{"compound": "Ti2NbCu", "space_group": "No. 123", "method": "r2SCAN+rVV10", "density [g/cm³]": 6.69, "energy above competing phases [meV/atom]": 81, "cohesive energy [eV/atom]": 5.19, "states at Fermi level [per eV per atom]": 1.19}
{"compound": "CsTi2ICl4", "space_group": "C2/m", "system": "transition: Néel", "method": "r2SCAN linear response", "Curie-Weiss temperature by linear response [K]": -299, "magnon bandwidth by linear response [meV]": 149, "magnon speed by linear response [km/s]": 63.6}
{"compound": "SrVHO2", "space_group": "No. 123", "system": "transition: Néel", "method": "r2SCAN linear response, mean field", "mean-field Néel temperature by linear response [K]": 725}
{"compound": "Mg4Ag7Ga5", "space_group": "No. 215", "method": "DFT-PBE", "computed band gap [eV]": 0.00}